Computed values

PBEsol on HSE06 geometries predicts that the B–C complex (BSi–CO) in alpha-quartz SiO₂ in P3₂21 (charge -1, spin 1, about C1 symmetry, nucleus: O with 1 B at 1.47 Å and 1 Si at 1.58 Å, 2.53 Å from the atom with the most spin) has a ¹⁷O isotropic hyperfine coupling constant of -1.85 MHz, an axial component of the ¹⁷O hyperfine tensor, (A∥ − A_iso)/2 of -2.37 MHz, a quadrupolar coupling constant χ of oxygen-17 of -5.57 MHz and a N↑ − N↓ in the atom's Voronoi cell of 0.032 electrons. r²SCAN gives an O atom (bonded to 2 In, 1 Ga and 1 Zn; 2.64 Å from the defect) at interstitial H (charge -1; as H on metal; nearest metals In at 1.8 Å, In at 1.8 Å, Ga at 2.7 Å, Ga at 3.1 Å and In at 3.2 Å) in amorphous InGaZnO4 (remark: such values missed their lab check; a learned potential made the glass; usually not the lowest form at this charge; the sign means little, as η is near 1) a ¹⁷O quadrupolar coupling constant C_Q of -1.32 MHz and an electric field gradient asymmetry parameter of 0.93. transition-state theory on rev-vdW-DF2//r2SCAN+rVV10 predicts that tricarbonyl(trimethylenemethane)ruthenium adsorbed on a full inhibitor layer of hexanethiol (bound by HexSH → C6H13S* + ½ H2; 5.7 per nm²), less one molecule per cell, on clean ruthenium (0001) surface (A = 1.57 nm² per cell) (remark: not checked against measurements; with estimated vibrations) has a decadic logarithm of the molecular desorption rate constant in s⁻¹ at 150 °C of 12.9. PBEsol on HSE06 geometries gives a substitutional Sn impurity at the Hf site (SnHf) in monoclinic HfO₂ in P2₁/c (charge +1, spin 1/2, about C1 symmetry, nucleus: Hf with 7 O at 2.03 to 2.21 Å, 2.17 Å from the atom with the most spin) (remark: the isotropic part lacks core polarization) a Hf-177 isotropic HFCC of -10.4 MHz and a dipolar ¹⁷⁷Hf hyperfine coupling constant T (A∥ = a_iso + 2T) of -0.31 MHz.